DFT results

- Bi10Mo3O24 (C2): r2SCAN (remark: signs depend on the cell's orientation) ionic contribution to the Pockels coefficient r22 1.90 pm/V, ionic contribution to the Pockels coefficient r43 -0.89 pm/V, ionic contribution to the Pockels coefficient r12 0.99 pm/V, ionic contribution to the Pockels coefficient r63 -0.96 pm/V, ionic contribution to the Pockels coefficient r61 0.64 pm/V, ionic contribution to the Pockels coefficient r52 -0.54 pm/V
- trigonal cadmium metaarsenate (P-31m): r2SCAN centroid of the Cd-projected phonon DOS 122 cm⁻¹, centroid of the As-projected phonon DOS 320 cm⁻¹, centroid of the O-projected phonon DOS 515 cm⁻¹
- monoclinic SnGeO3 (P21/c), electrons as charge carriers: HSE06+SOC Seebeck coefficient α for a doping density of 1e+18/cm³ at 900 K -575 uV/K, Seebeck coefficient α for a doping density of 1e+19/cm³ at 900 K -378 uV/K, Seebeck coefficient α for a doping density of 1e+20/cm³ at 900 K -191 uV/K, Seebeck coefficient α for a doping density of 1e+21/cm³ at 900 K -68 uV/K
- monoclinic ZrVO4 (C2/m), 300 K: r²SCAN+U third-order anharmonic force in classically sampled thermal configurations as a percent of the harmonic force 15, percentage share of four-phonon interactions in the scattering of heat-conducting phonons 12, coherence contribution to lattice thermal conductivity in percent 8
- rhombohedral Ag3VSe3S (R3m), holes: HSE06+SOC largest ratio of power factor to scattering time at 300 K 16 ×10¹⁰ W/(m K² s), largest ratio of power factor to scattering time at 600 K 39 ×10¹⁰ W/(m K² s), largest ratio of power factor to scattering time at 900 K 59 ×10¹⁰ W/(m K² s)
- trigonal Mg4CdS5 (P3m1): r2SCAN largest phonon frequency in the Brillouin zone 423 cm⁻¹, highest LO phonon frequency at Γ 423 cm⁻¹, ⟨ω_ph⟩ 232 cm⁻¹, Debye temperature Θ_D based on the mean phonon frequency ⟨ω⟩ 445 K, width of the widest forbidden frequency range between phonon bands 0 cm⁻¹, vibrational energy at 0 K 43.1 meV/atom
- cubic NiAsSe (P213): r2SCAN ΔE_f -0.31 eV/atom
- TlYS2 (R-3m), holes: r²SCAN+SOC Seebeck coefficient α for a doping density of 1e+18/cm³ at 300 K 375 uV/K, Seebeck coefficient α for a doping density of 1e+19/cm³ at 300 K 188 uV/K, Seebeck coefficient α for a doping density of 1e+20/cm³ at 300 K 58 uV/K
- trigonal TlPt2Se3 (P-3m1), electrons as charge carriers: r²SCAN+SOC (remark: The undoped crystal's own electrons and holes change the coefficient by 10 μV/K or more up to 10¹⁸ per cm³ at 600 K and up to 10¹⁹ at 900 K, and the second set's often at heavier doping and lower temperature too. Those values hang on the gap, and on giving electrons and holes the same relaxation time. r2SCAN usually makes a gap too narrow. HSE06 gives these bands a gap of 0.92 eV) Seebeck coefficient α for a doping density of 1e+18/cm³ at 600 K -609 uV/K, Seebeck coefficient α for a doping density of 1e+19/cm³ at 600 K -468 uV/K, Seebeck coefficient α for a doping density of 1e+20/cm³ at 600 K -275 uV/K, Seebeck coefficient α for a doping density of 1e+21/cm³ at 600 K -106 uV/K
- orthorhombic PtSnS (Pca21), electrons as charge carriers: r²SCAN+SOC (remark: The undoped crystal's own electrons and holes change the coefficient by 10 μV/K or more up to 10¹⁹ per cm³ at 900 K, and the second set's often at heavier doping and lower temperature too. Those values hang on the gap, and on giving electrons and holes the same relaxation time. r2SCAN usually makes a gap too narrow. HSE06 gives these bands a gap of 1.03 eV) largest ratio of power factor to scattering time at 300 K 9.8 ×10¹⁰ W/(m K² s), largest ratio of power factor to scattering time at 600 K 33 ×10¹⁰ W/(m K² s), largest ratio of power factor to scattering time at 900 K 64 ×10¹⁰ W/(m K² s)
- phenakite-type FLiBe: r2SCAN root-mean-square displacement of Li along one axis at 0 K 0.083 angstrom, root-mean-square displacement of Be along one axis at 0 K 0.064 angstrom, root-mean-square displacement of F along one axis at 0 K 0.067 angstrom
- rock-salt SrTe (Fm-3m), holes: HSE06+SOC Seebeck coefficient α for a doping density of 1e+18/cm³ at 300 K 457 uV/K, Seebeck coefficient α for a doping density of 1e+19/cm³ at 300 K 263 uV/K, Seebeck coefficient α for a doping density of 1e+20/cm³ at 300 K 99 uV/K, Seebeck coefficient α for a doping density of 1e+21/cm³ at 300 K 27 uV/K